{"formula": "Ba8Au2P", "sg": "C2/m", "case": "(100) surface, 13.2 Å film", "xc": "GGA-PBEsol", "surface energy [J m-2]": 0.26}
{"formula": "tetragonal Sc5PtAu4 (110)", "sg": "#123", "case": "7.1-Å-thick slab", "xc": "GGA-PBEsol", "surface energy [J m-2]": 1.30}
{"formula": "hexagonal SrCuP (11-20)", "sg": "#187", "case": "18.2-Å-thick slab", "xc": "r2SCAN-L", "remark": "doubtful: it includes the strain energy of another functional's geometry", "surface energy [J m-2]": 0.92}
{"formula": "ScRhCuAl", "sg": "F-43m", "case": "(110) surface, 13.1 Å film", "xc": "SevenNet-0 (machine-learned potential)", "surface energy [J m-2]": 1.15}
{"formula": "TaCu5", "sg": "P4/mmm", "case": "(101) surface, 10.5 Å film", "xc": "r²SCAN", "surface energy [J m-2]": 2.04}
{"formula": "Ti3CuZn2", "sg": "P4/mmm", "case": "(110) surface, 3.9 Å film", "xc": "HSE03", "remark": "doubtful: it includes the strain energy of another functional's geometry", "surface energy [J m-2]": 1.81}
{"formula": "orthorhombic BaS3 (100)", "sg": "#41", "case": "3.4-Å-thick slab", "xc": "DFT-LDA", "remark": "doubtful: it includes the strain energy of another functional's geometry", "surface energy [J m-2]": 0.40}
{"formula": "trigonal MgCuS2 (11-20)", "sg": "#156", "case": "5.7-Å-thick slab", "xc": "DFT-LDA", "remark": "doubtful: it includes the strain energy of another functional's geometry", "surface energy [J m-2]": 0.69}
{"formula": "rhombohedral NaZr2AsTe2 (11-20)", "sg": "#166", "case": "4.0-Å-thick slab", "xc": "r²SCAN", "surface energy [J m-2]": 0.58}
{"formula": "MgZn3O4", "sg": "Cmcm", "case": "(110) surface, 11.0 Å film", "xc": "r2SCAN+rVV10", "surface energy [J m-2]": 1.06}
{"formula": "CuSn4", "sg": "P4/nbm", "case": "(101) surface, 8.6 Å film", "xc": "r2SCAN+SOC", "surface energy [J m-2]": 0.37}
{"formula": "orthorhombic AuCu3 (110)", "sg": "#47", "case": "6.4-Å-thick slab", "xc": "PET-OMat-S (machine-learned potential)", "surface energy [J m-2]": 1.17}
{"formula": "tetragonal Ti8Ta (110)", "sg": "#139", "case": "12.2-Å-thick slab", "xc": "EAM (force field)", "surface energy [J m-2]": 1.28}
{"formula": "tetragonal SrCu2AsSb (100)", "sg": "#129", "case": "8.8-Å-thick slab", "xc": "HSE", "remark": "doubtful: it includes the strain energy of another functional's geometry", "surface energy [J m-2]": 0.70}
{"formula": "trigonal Ta2Mo2CN (11-20)", "sg": "#164", "case": "9.3-Å-thick slab", "xc": "HSE03+SOC", "remark": "doubtful: it includes the strain energy of another functional's geometry", "surface energy [J m-2]": 2.89}
{"formula": "hexagonal Zr2Ge (10-10)", "sg": "#189", "case": "12.8-Å-thick slab", "xc": "GGA-PBEsol", "surface energy [J m-2]": 2.05}
{"formula": "tetragonal Ta2MoMn (110)", "sg": "#123", "case": "6.6-Å-thick slab", "xc": "GGA-PBEsol", "surface energy [J m-2]": 3.06}
{"formula": "CaNi2In2", "sg": "I4/mmm", "case": "(100) surface, 8.6 Å film", "xc": "vdW-DF", "remark": "doubtful: it includes the strain energy of another functional's geometry", "surface energy [J m-2]": 0.85}
{"formula": "monoclinic HgTl2SnI4 (010)", "sg": "#12", "case": "11.6-Å-thick slab", "xc": "GGA-PBEsol", "surface energy [J m-2]": 0.19}
{"formula": "tetragonal TiCoPtGa (100)", "sg": "#119", "case": "5.8-Å-thick slab", "xc": "PET-OMat-S (machine-learned potential)", "surface energy [J m-2]": 1.95}
{"formula": "tetragonal CrBr2 (001)", "sg": "#136", "case": "3.7-Å-thick slab", "xc": "PET-OMat-S+D3(BJ) (machine-learned potential)", "surface energy [J m-2]": 0.35}
{"formula": "monoclinic Ba2PtAs2 (010)", "sg": "#12", "case": "6.4-Å-thick slab", "xc": "HSE", "remark": "doubtful: it includes the strain energy of another functional's geometry", "surface energy [J m-2]": 0.71}
{"formula": "TaRh6Pt5", "sg": "Cmmm", "case": "(010) surface, 11.6 Å film", "xc": "r²SCAN", "surface energy [J m-2]": 2.18}
{"formula": "monoclinic Rb2Cd2SSe2 (110)", "sg": "#12", "case": "8.1-Å-thick slab", "xc": "r2SCAN+D3(BJ)-ATM", "surface energy [J m-2]": 0.40}
{"formula": "tetragonal ZrCuGe (001)", "sg": "#129", "case": "13.3-Å-thick slab", "xc": "BEEF-vdW", "remark": "doubtful: it includes the strain energy of another functional's geometry", "surface energy [J m-2]": 1.92}
{"formula": "NiSbTe", "sg": "P213", "case": "(001) surface, 12.5 Å film", "xc": "HSE", "remark": "doubtful: it includes the strain energy of another functional's geometry", "surface energy [J m-2]": 0.43}
{"formula": "MgSc5N6", "sg": "C2/m", "case": "(010) surface, 4.7 Å film", "xc": "GGA-PBEsol", "surface energy [J m-2]": 3.20}
{"formula": "rhombohedral Sc4PtAu2Zn (11-20)", "sg": "#166", "case": "4.7-Å-thick slab", "xc": "r²SCAN", "surface energy [J m-2]": 1.27}
{"formula": "hexagonal MgHf4InN2 (11-20)", "sg": "#187", "case": "8.0-Å-thick slab", "xc": "PET-OMat-S (machine-learned potential)", "surface energy [J m-2]": 1.68}
{"formula": "rhombohedral ordered Hg0.5Zn0.5O (10-10)", "sg": "#166", "case": "5.5-Å-thick slab", "xc": "r²SCAN", "surface energy [J m-2]": 0.64}
{"formula": "RhCu5", "sg": "Cmmm", "case": "(100) surface, 3.7 Å film", "xc": "vdW-DF-C09", "remark": "doubtful: it includes the strain energy of another functional's geometry", "surface energy [J m-2]": 2.40}
{"formula": "orthorhombic Ta2NbW3Mo6 (001)", "sg": "#71", "case": "20.1-Å-thick slab", "xc": "GGA-PBEsol", "surface energy [J m-2]": 3.24}